Computed values

We ran DFT (LDA) on Ba$_{2}$Hf$_{2}$N$_{3}$H$_{3}$ (space group P$\bar{4}$m2) and found that its conduction-band effective mass is 0.38 mₑ.
When BaSrTi2O6 (space group R3m) (-2.4% biaxial strain in the (0001) plane) is calculated with DFT-PBE, the conduction-band effective mass is 0.87 mₑ.
We ran DFT-PBE on ScYO3 (space group R-3c) (at 10 GPa) and found that its conduction-band effective mass is 0.71 mₑ.
We ran DFT-r2SCAN on wurtzite AlN (space group P63mc) (-1.5% uniaxial strain along [11-20]) and found that its conduction-band effective mass is 0.30 mₑ.
We ran DFT-PBEsol on WCrO$_{6}$ (space group Cmm2) (+3.6% [010]/[001] shear strain) and found that its conduction-band effective mass is 0.91 mₑ.
We ran DFT-r2SCAN on alpha-Cr$_{2}$O$_{3}$ and found that its conduction-band effective mass is 2.70 mₑ.
We ran DFT-PBEsol on a sheet of Hf$_{2}$SnS$_{5}$Se and found that its conduction-band effective mass is 0.45 mₑ.
We ran DFT-PBEsol on Sn4S5Se3 (space group Cm) (-1.6% uniaxial strain along [100]) and found that its conduction-band effective mass is 0.37 mₑ.
We ran MS2 on SnGe$_{3}$Te$_{4}$ (space group Cm) ((001) in-plane biaxial strain of -0.5%) and found that its conduction-band effective mass is 0.27 mₑ.
We ran PW91 on AgAuRe2O8 (space group I-4) and found that its conduction-band effective mass is 0.81 mₑ.
We ran DFT-PBE on PbSrHf2O6 (space group Fm-3m) and found that its conduction-band effective mass is 0.37 mₑ.
We ran DFT-PBE on CuGaW$_{2}$O$_{8}$ (space group P2) (-3% uniaxial deformation along [100]) (remark: doubtful: the differences between the cells may be largely numerical noise or rounding) and found that its conduction-band effective mass is 1.59 mₑ.
We ran PBEsol+U on Li2TaSbO6 (space group R3) and found that its conduction-band effective mass is 0.71 mₑ.
When KLiTe (space group P4/nmm) ((001) in-plane biaxial strain of +3%) is calculated with DFT (LDA), the conduction-band effective mass is 0.24 mₑ.
We ran DFT-PBE on InAl$_{2}$N$_{3}$ (space group Cmc2$_{1}$) and found that its conduction-band effective mass is 0.25 mₑ.
When Hf$_{2}$ZrTiO$_{8}$ (space group I$\bar{4}$) ((100) in-plane biaxial strain of -2.4%) is calculated with r2SCAN+D3(BJ) (remark: doubtful), the conduction-band effective mass is 2.80 mₑ.